{"compound": "ordered GaSe0.5S0.5", "space_group": "Pmn2_1, no. 31", "method": "MACE-MPA-0 (machine-learned potential)", "formation energy [eV/atom]": -0.55}
{"compound": "Cs4Au6S5", "space_group": "P31m, no. 157", "method": "PW91", "formation energy [eV/atom]": -0.72}